binary-encounter-Bethe (BEB) theory on Hartree-Fock orbitals with an ωB97M-V threshold gives gaseous TiF4(NMe3) (name: tetrafluoro(trimethylamine)titanium) (remark: not checked against measurements; Hartree-Fock's electronic state may differ from DFT's) an electron-impact total ionization cross section (TICS) at 100 eV of 15.6 Å², an electron-impact total ionization cross section (TICS) at 200 eV of 13.7 Å², an electron-impact total ionization cross section (TICS) at 500 eV of 8.71 Å² and an electron-impact total ionization cross section (TICS) at 1000 eV of 5.47 Å². binary-encounter-Bethe (BEB) theory on Hartree-Fock orbitals with an ωB97M-V threshold gives gaseous PbF3 (name: lead trifluoride) (remark: not checked against measurements; too low, as an outer core shell is left out) an electron-impact total ionization cross section (TICS) at 100 eV of 5.82 Å², an electron-impact total ionization cross section (TICS) at 200 eV of 5.27 Å², an electron-impact total ionization cross section (TICS) at 500 eV of 3.45 Å² and an electron-impact total ionization cross section (TICS) at 1000 eV of 2.19 Å². binary-encounter-Bethe (BEB) theory on Hartree-Fock orbitals with an ωB97M-V threshold predicts that gaseous ClO (name: chlorine monoxide) (remark: not checked against measurements) has an electron-impact total ionization cross section (TICS) at 100 eV of 4.17 Å², an electron-impact total ionization cross section (TICS) at 200 eV of 3.47 Å², an electron-impact total ionization cross section (TICS) at 500 eV of 2.11 Å² and an electron-impact total ionization cross section (TICS) at 1000 eV of 1.29 Å². binary-encounter-Bethe (BEB) theory on Hartree-Fock orbitals with an ωB97M-V threshold predicts that gaseous HOCO (name: hydroxyformyl radical) (remark: not checked against measurements) has an electron-impact total ionization cross section (TICS) at 100 eV of 4.42 Å², an electron-impact total ionization cross section (TICS) at 200 eV of 3.88 Å², an electron-impact total ionization cross section (TICS) at 500 eV of 2.46 Å² and an electron-impact total ionization cross section (TICS) at 1000 eV of 1.54 Å². binary-encounter-Bethe (BEB) theory on Hartree-Fock orbitals with an ωB97M-V threshold predicts that gaseous TaCpCl4 (name: tetrachloro(cyclopentadienyl)tantalum) (remark: not checked against measurements; Hartree-Fock's electronic state may differ from DFT's) has an electron-impact total ionization cross section (TICS) at 100 eV of 25.1 Å², an electron-impact total ionization cross section (TICS) at 200 eV of 19.8 Å², an electron-impact total ionization cross section (TICS) at 500 eV of 11.5 Å² and an electron-impact total ionization cross section (TICS) at 1000 eV of 6.95 Å². binary-encounter-Bethe (BEB) theory on Hartree-Fock orbitals with an ωB97M-V threshold predicts that gaseous Al(SH)3 (name: tris(sulfanyl)aluminium) (remark: not checked against measurements) has an electron-impact total ionization cross section (TICS) at 100 eV of 13.4 Å², an electron-impact total ionization cross section (TICS) at 200 eV of 9.90 Å², an electron-impact total ionization cross section (TICS) at 500 eV of 5.49 Å² and an electron-impact total ionization cross section (TICS) at 1000 eV of 3.25 Å². binary-encounter-Bethe (BEB) theory on Hartree-Fock orbitals with an ωB97M-V threshold gives gaseous ZrF4(SMe2) (name: (dimethyl sulfide)tetrafluorozirconium) (remark: not checked against measurements; Hartree-Fock's electronic state may differ from DFT's) an electron-impact total ionization cross section (TICS) at 100 eV of 15.0 Å², an electron-impact total ionization cross section (TICS) at 200 eV of 13.0 Å², an electron-impact total ionization cross section (TICS) at 500 eV of 8.21 Å² and an electron-impact total ionization cross section (TICS) at 1000 eV of 5.13 Å². binary-encounter-Bethe (BEB) theory on Hartree-Fock orbitals with an ωB97M-V threshold predicts that gaseous SiF3I (name: trifluoroiodosilane) (remark: not checked against measurements) has an electron-impact total ionization cross section (TICS) at 100 eV of 9.10 Å², an electron-impact total ionization cross section (TICS) at 200 eV of 7.58 Å², an electron-impact total ionization cross section (TICS) at 500 eV of 4.68 Å² and an electron-impact total ionization cross section (TICS) at 1000 eV of 2.90 Å². binary-encounter-Bethe (BEB) theory on Hartree-Fock orbitals with an ωB97M-V threshold predicts that gaseous GeO(OH)2 (name: dihydroxooxogermanium) (remark: not checked against measurements) has an electron-impact total ionization cross section (TICS) at 100 eV of 7.74 Å², an electron-impact total ionization cross section (TICS) at 200 eV of 6.56 Å², an electron-impact total ionization cross section (TICS) at 500 eV of 4.06 Å² and an electron-impact total ionization cross section (TICS) at 1000 eV of 2.51 Å². binary-encounter-Bethe (BEB) theory on Hartree-Fock orbitals with an ωB97M-V threshold predicts that gaseous OsOF4 (name: tetrafluorooxoosmium) (remark: not checked against measurements; its ionization threshold is unsure; Hartree-Fock's electronic state may differ from DFT's) has an electron-impact total ionization cross section (TICS) at 100 eV of 8.40 Å², an electron-impact total ionization cross section (TICS) at 200 eV of 7.94 Å², an electron-impact total ionization cross section (TICS) at 500 eV of 5.36 Å² and an electron-impact total ionization cross section (TICS) at 1000 eV of 3.44 Å². binary-encounter-Bethe (BEB) theory on Hartree-Fock orbitals with an ωB97M-V threshold gives gaseous TiF4(C2H4) (name: (ethylene)tetrafluorotitanium) (remark: not checked against measurements; Hartree-Fock's electronic state may differ from DFT's) an electron-impact total ionization cross section (TICS) at 100 eV of 10.7 Å², an electron-impact total ionization cross section (TICS) at 200 eV of 9.64 Å², an electron-impact total ionization cross section (TICS) at 500 eV of 6.26 Å² and an electron-impact total ionization cross section (TICS) at 1000 eV of 3.96 Å². binary-encounter-Bethe (BEB) theory on Hartree-Fock orbitals with an ωB97M-V threshold gives gaseous Ca(O2CH)2 (name: bis(formato)calcium) (remark: not checked against measurements) an electron-impact total ionization cross section (TICS) at 100 eV of 11.2 Å², an electron-impact total ionization cross section (TICS) at 200 eV of 9.54 Å², an electron-impact total ionization cross section (TICS) at 500 eV of 5.94 Å² and an electron-impact total ionization cross section (TICS) at 1000 eV of 3.69 Å². binary-encounter-Bethe (BEB) theory on Hartree-Fock orbitals with an ωB97M-V threshold gives gaseous AsO2 (name: arsenic dioxide) (remark: not checked against measurements; its ionization threshold is unsure) an electron-impact total ionization cross section (TICS) at 100 eV of 5.41 Å², an electron-impact total ionization cross section (TICS) at 200 eV of 4.57 Å², an electron-impact total ionization cross section (TICS) at 500 eV of 2.81 Å² and an electron-impact total ionization cross section (TICS) at 1000 eV of 1.74 Å². binary-encounter-Bethe (BEB) theory on Hartree-Fock orbitals with an ωB97M-V threshold predicts that gaseous CH3Br (name: bromomethane) (remark: not checked against measurements) has an electron-impact total ionization cross section (TICS) at 100 eV of 6.87 Å², an electron-impact total ionization cross section (TICS) at 200 eV of 5.22 Å², an electron-impact total ionization cross section (TICS) at 500 eV of 2.95 Å² and an electron-impact total ionization cross section (TICS) at 1000 eV of 1.76 Å². binary-encounter-Bethe (BEB) theory on Hartree-Fock orbitals with an ωB97M-V threshold predicts that gaseous CoOBr (name: bromooxocobalt) (remark: not checked against measurements; its ionization threshold is unsure; Hartree-Fock's electronic state may differ from DFT's) has an electron-impact total ionization cross section (TICS) at 100 eV of 7.77 Å², an electron-impact total ionization cross section (TICS) at 200 eV of 6.44 Å², an electron-impact total ionization cross section (TICS) at 500 eV of 4.03 Å² and an electron-impact total ionization cross section (TICS) at 1000 eV of 2.53 Å². binary-encounter-Bethe (BEB) theory on Hartree-Fock orbitals with an ωB97M-V threshold gives gaseous ZrCl3(OSiMe3) (name: trichloro(trimethylsiloxo)zirconium) (remark: not checked against measurements; Hartree-Fock's electronic state may differ from DFT's) an electron-impact total ionization cross section (TICS) at 100 eV of 24.3 Å², an electron-impact total ionization cross section (TICS) at 200 eV of 19.2 Å², an electron-impact total ionization cross section (TICS) at 500 eV of 11.2 Å² and an electron-impact total ionization cross section (TICS) at 1000 eV of 6.80 Å². binary-encounter-Bethe (BEB) theory on Hartree-Fock orbitals with an ωB97M-V threshold gives gaseous Si(OH)4 (name: tetrahydroxysilane) (remark: not checked against measurements; its ionization threshold is unsure) an electron-impact total ionization cross section (TICS) at 100 eV of 9.25 Å², an electron-impact total ionization cross section (TICS) at 200 eV of 8.00 Å², an electron-impact total ionization cross section (TICS) at 500 eV of 5.01 Å² and an electron-impact total ionization cross section (TICS) at 1000 eV of 3.12 Å². binary-encounter-Bethe (BEB) theory on Hartree-Fock orbitals with an ωB97M-V threshold predicts that gaseous SnMe2(OH)2 (name: dihydroxodimethyltin) (remark: not checked against measurements) has an electron-impact total ionization cross section (TICS) at 100 eV of 12.4 Å², an electron-impact total ionization cross section (TICS) at 200 eV of 10.0 Å², an electron-impact total ionization cross section (TICS) at 500 eV of 5.96 Å² and an electron-impact total ionization cross section (TICS) at 1000 eV of 3.63 Å². binary-encounter-Bethe (BEB) theory on Hartree-Fock orbitals with an ωB97M-V threshold predicts that gaseous [ZnCl2]2 (name: zinc dichloride dimer) (remark: not checked against measurements) has an electron-impact total ionization cross section (TICS) at 100 eV of 16.1 Å², an electron-impact total ionization cross section (TICS) at 200 eV of 13.2 Å², an electron-impact total ionization cross section (TICS) at 500 eV of 8.21 Å² and an electron-impact total ionization cross section (TICS) at 1000 eV of 5.17 Å². binary-encounter-Bethe (BEB) theory on Hartree-Fock orbitals with an ωB97M-V threshold gives gaseous SnCl3I (name: trichloroiodotin) (remark: not checked against measurements) an electron-impact total ionization cross section (TICS) at 100 eV of 15.9 Å², an electron-impact total ionization cross section (TICS) at 200 eV of 12.0 Å², an electron-impact total ionization cross section (TICS) at 500 eV of 6.76 Å² and an electron-impact total ionization cross section (TICS) at 1000 eV of 4.02 Å². binary-encounter-Bethe (BEB) theory on Hartree-Fock orbitals with an ωB97M-V threshold gives gaseous TaF5(NHMe2) (name: (dimethylamine)pentafluorotantalum) (remark: not checked against measurements; Hartree-Fock's electronic state may differ from DFT's) an electron-impact total ionization cross section (TICS) at 100 eV of 14.5 Å², an electron-impact total ionization cross section (TICS) at 200 eV of 13.1 Å², an electron-impact total ionization cross section (TICS) at 500 eV of 8.47 Å² and an electron-impact total ionization cross section (TICS) at 1000 eV of 5.35 Å². binary-encounter-Bethe (BEB) theory on Hartree-Fock orbitals with an ωB97M-V threshold predicts that gaseous BMe2(OEt) (name: ethoxydimethylborane) (remark: not checked against measurements) has an electron-impact total ionization cross section (TICS) at 100 eV of 14.0 Å², an electron-impact total ionization cross section (TICS) at 200 eV of 11.3 Å², an electron-impact total ionization cross section (TICS) at 500 eV of 6.66 Å² and an electron-impact total ionization cross section (TICS) at 1000 eV of 4.05 Å². binary-encounter-Bethe (BEB) theory on Hartree-Fock orbitals with an ωB97M-V threshold gives gaseous HBr (name: hydrogen bromide) (remark: not checked against measurements) an electron-impact total ionization cross section (TICS) at 100 eV of 4.27 Å², an electron-impact total ionization cross section (TICS) at 200 eV of 3.18 Å², an electron-impact total ionization cross section (TICS) at 500 eV of 1.77 Å² and an electron-impact total ionization cross section (TICS) at 1000 eV of 1.05 Å². binary-encounter-Bethe (BEB) theory on Hartree-Fock orbitals with an ωB97M-V threshold gives gaseous RuO2F (name: fluorodioxoruthenium) (remark: not checked against measurements; its ionization threshold is unsure; Hartree-Fock's electronic state may differ from DFT's) an electron-impact total ionization cross section (TICS) at 100 eV of 7.16 Å², an electron-impact total ionization cross section (TICS) at 200 eV of 6.49 Å², an electron-impact total ionization cross section (TICS) at 500 eV of 4.25 Å² and an electron-impact total ionization cross section (TICS) at 1000 eV of 2.69 Å². binary-encounter-Bethe (BEB) theory on Hartree-Fock orbitals with an ωB97M-V threshold gives gaseous TiCl2(OMe)2 (name: dichlorodimethoxotitanium) (remark: not checked against measurements; Hartree-Fock's electronic state may differ from DFT's) an electron-impact total ionization cross section (TICS) at 100 eV of 16.8 Å², an electron-impact total ionization cross section (TICS) at 200 eV of 13.7 Å², an electron-impact total ionization cross section (TICS) at 500 eV of 8.23 Å² and an electron-impact total ionization cross section (TICS) at 1000 eV of 5.03 Å². binary-encounter-Bethe (BEB) theory on Hartree-Fock orbitals with an ωB97M-V threshold predicts that gaseous ZnH(CF3) (name: hydrido(trifluoromethyl)zinc) (remark: not checked against measurements) has an electron-impact total ionization cross section (TICS) at 100 eV of 7.24 Å², an electron-impact total ionization cross section (TICS) at 200 eV of 6.77 Å², an electron-impact total ionization cross section (TICS) at 500 eV of 4.66 Å² and an electron-impact total ionization cross section (TICS) at 1000 eV of 3.05 Å². binary-encounter-Bethe (BEB) theory on Hartree-Fock orbitals with an ωB97M-V threshold predicts that gaseous WO2Br2 (name: dibromodioxotungsten) (remark: not checked against measurements; Hartree-Fock's electronic state may differ from DFT's) has an electron-impact total ionization cross section (TICS) at 100 eV of 12.5 Å², an electron-impact total ionization cross section (TICS) at 200 eV of 10.2 Å², an electron-impact total ionization cross section (TICS) at 500 eV of 6.09 Å² and an electron-impact total ionization cross section (TICS) at 1000 eV of 3.72 Å². binary-encounter-Bethe (BEB) theory on Hartree-Fock orbitals with an ωB97M-V threshold gives gaseous RuO2Cl2 (name: dichlorodioxoruthenium) (remark: not checked against measurements; its ionization threshold is unsure; Hartree-Fock's electronic state may differ from DFT's) an electron-impact total ionization cross section (TICS) at 100 eV of 12.1 Å², an electron-impact total ionization cross section (TICS) at 200 eV of 10.0 Å², an electron-impact total ionization cross section (TICS) at 500 eV of 6.12 Å² and an electron-impact total ionization cross section (TICS) at 1000 eV of 3.77 Å². binary-encounter-Bethe (BEB) theory on Hartree-Fock orbitals with an ωB97M-V threshold gives gaseous RhFCl (name: chlorofluororhodium) (remark: not checked against measurements; Hartree-Fock's electronic state may differ from DFT's) an electron-impact total ionization cross section (TICS) at 100 eV of 8.50 Å², an electron-impact total ionization cross section (TICS) at 200 eV of 7.16 Å², an electron-impact total ionization cross section (TICS) at 500 eV of 4.44 Å² and an electron-impact total ionization cross section (TICS) at 1000 eV of 2.76 Å². binary-encounter-Bethe (BEB) theory on Hartree-Fock orbitals with an ωB97M-V threshold gives gaseous TaF4(OiPr) (name: tetrafluoro(isopropoxo)tantalum) (remark: not checked against measurements; Hartree-Fock's electronic state may differ from DFT's) an electron-impact total ionization cross section (TICS) at 100 eV of 15.3 Å², an electron-impact total ionization cross section (TICS) at 200 eV of 13.5 Å², an electron-impact total ionization cross section (TICS) at 500 eV of 8.62 Å² and an electron-impact total ionization cross section (TICS) at 1000 eV of 5.41 Å². binary-encounter-Bethe (BEB) theory on Hartree-Fock orbitals with an ωB97M-V threshold predicts that gaseous Co(O2CH)2 (name: bis(formato)cobalt) (remark: not checked against measurements; Hartree-Fock's electronic state may differ from DFT's) has an electron-impact total ionization cross section (TICS) at 100 eV of 11.0 Å², an electron-impact total ionization cross section (TICS) at 200 eV of 9.92 Å², an electron-impact total ionization cross section (TICS) at 500 eV of 6.52 Å² and an electron-impact total ionization cross section (TICS) at 1000 eV of 4.15 Å². binary-encounter-Bethe (BEB) theory on Hartree-Fock orbitals with an ωB97M-V threshold predicts that gaseous BMe2Et (name: ethyldimethylborane) (remark: not checked against measurements) has an electron-impact total ionization cross section (TICS) at 100 eV of 13.0 Å², an electron-impact total ionization cross section (TICS) at 200 eV of 10.2 Å², an electron-impact total ionization cross section (TICS) at 500 eV of 5.94 Å² and an electron-impact total ionization cross section (TICS) at 1000 eV of 3.59 Å².